Computed values

gaseous BCl2(AsH3)⁻, singlet, anion of: (arsine)dichloroboron | ωB97X-D3(BJ) | distance from the boron centre to a ligand chlorine atom: 1.869 Å | r(B-As): 2.780 Å | As–B–Cl interatomic angle: 119 ° | ∠Cl–B–Cl: 106 °